- double perovskite Sr$_2$GdRuO$_6$: a test of r2SCAN's magnetic order (no splitting calculated) (remark: not an altermagnet) HSE06 mean altermagnetic band splitting 0.000 eV
- V$_4$SiTe$_4$Se$_4$ (F-43m): a test of r2SCAN's magnetic order (no splitting calculated) (remark: not an altermagnet) HSE06 mean altermagnetic band splitting 0.000 eV
- Sr$_2$CeMnO$_6$ (strontium cerium manganese oxide) (P2$_1$/c): HSE06 HSE06 mean altermagnetic band splitting 0.016 eV
- BaSrYWO$_6$ (P-1): a test of r2SCAN's magnetic order (no splitting calculated) (remark: not an altermagnet) HSE06 mean altermagnetic band splitting 0.000 eV